Rb3Au2Br in I4/mmm; G0W0 from r2SCAN; calculated excess of the least direct gap over the band gap by G0W0, before the exciton: 0.08 eV
Cs<sub>3</sub>Rb<sub>5</sub>(SH)<sub>4</sub>I<sub>4</sub> in R3m, #160; G0W0 from r2SCAN; calculated excess of the least direct gap over the band gap by G0W0, before the exciton: 0.00 eV
(B<sub>3</sub>P<sub>4</sub>H<sub>16</sub>)(BF<sub>4</sub>) in Cm, #8; G0W0 from r2SCAN; calculated excess of the least direct gap over the band gap by G0W0, before the exciton: 0.02 eV
Ga<sub>2</sub>AlP<sub>3</sub> in P6<sub>3</sub>mc, #186; G0W0 from r2SCAN; calculated excess of the least direct gap over the band gap by G0W0, before the exciton: 0.15 eV
Tl<sub>2</sub>Ta<sub>3</sub>NbO<sub>11</sub> in C222<sub>1</sub>, #20; G0W0 from r2SCAN; calculated excess of the least direct gap over the band gap by G0W0, before the exciton: 0.05 eV
orthorhombic magnesium silicon nitride; G0W0 from r2SCAN; calculated excess of the least direct gap over the band gap by G0W0, before the exciton: 0.45 eV
ScNbO4 in I41md; G0W0 from r2SCAN; calculated excess of the least direct gap over the band gap by G0W0, before the exciton: 0.18 eV
GaAlP2 in I-42d; G0W0 from r2SCAN; calculated excess of the least direct gap over the band gap by G0W0, before the exciton: 0.00 eV
Si<sub>3</sub>O<sub>6</sub>I in R-3m, #166; G0W0 from r2SCAN; calculated excess of the least direct gap over the band gap by G0W0, before the exciton: 0.00 eV
YHSe in P-6m2, #187; G0W0 from r2SCAN; calculated excess of the least direct gap over the band gap by G0W0, before the exciton: 0.51 eV
cristobalite-like germanium(IV) selenide in I-42d, #122; G0W0 from r2SCAN; calculated excess of the least direct gap over the band gap by G0W0, before the exciton: 0.23 eV
MgHgS<sub>2</sub> in R-3m, #166; G0W0 from r2SCAN; calculated excess of the least direct gap over the band gap by G0W0, before the exciton: 0.52 eV